Simulation summary

Compound	Space group	Functional	Remark	E_mix (ref. MgZn₃O₄ and MgCd₃O₄, both Cmc21) [meV/atom]
Mg₂ZnCd₅O₈	Cm, monoclinic	AM05	doubtful: it includes the strain energy of another functional's geometry	5.333